formula	symmetry	method	shear modulus [GPa]	Young's modulus [GPa]
Bi2 K3 O12 V3	C2/c	r²SCAN	26	65
CaBiZnVO6	Pnma	r²SCAN	34	90
Zr2Ge2PS	P4/nmm	r²SCAN	78	195
Ga1 In2 Os1	P4_2/mnm	r2SCAN+rVV10	66	168
NaLa3GeS3	I4132	r²SCAN	34	85
BaMo2O5	P2/m	r²SCAN	123	305
Bi2 I2 O4 Th1	I4/mmm	r2SCAN+rVV10	27	69
N5 Sc2 Ti4	C2/m	r²SCAN	151	368
Cu1 K2 P2 Sc1	P-4m2	r2SCAN+rVV10	22	55
O4 Rh2 Tl1	Pmmn	r²SCAN	29	77
AgMg2GaSe4	Pmn21	r²SCAN	17	47
Ge1 Mn2 O12 Si4	P1	r2SCAN+U+rVV10	37	97
Cu2 Tb1 Tl1	Fm-3m	PBEsol	39	104
In1 N5 Zr4	R-3m	r²SCAN	90	223
rhombohedral Sb2Se3	R-3m	r2SCAN+rVV10	22	55
Si3 W5	P4/nmm	LDA	174	433
B1 Pd5	P2_1/c	r²SCAN	43	119
Cd1 Te2 Zn1	I-42d	r2SCAN+rVV10	19	49
Al1 Fe2 V1	P4/mmm	r²SCAN	164	401
O2 W1	Pna2_1	r2SCAN+U	138	350
Al6 Ca2 O11	P4_2/mnm	r²SCAN	130	322
SrMg3Pt2	P6/mmm	r²SCAN	34	88
As1 In1 Se2 Zn2	Imm2	r2SCAN+rVV10	28	74
Mg2 N3 Ta1	C2/c	r²SCAN	79	204
Cu1 Sb1	P6_3/mmc	r²SCAN	26	70
Ti2V2Mo6ZnGe3C8	Cm	r²SCAN	128	323
Mg1 Pt2 Ti1	Pmmn	r²SCAN	57	155
F2 O4 S1 Sn1	P2_1/c	r2SCAN+rVV10	21	52
La3SbO7	Cmcm	r²SCAN	69	175
Al15 C32 Hf1 Lu17 Zr7	Cm	r²SCAN	121	291
Pd7 Se2	P2_1/c	r²SCAN	33	91
La11Se12S4	P-4	PBEsol	35	89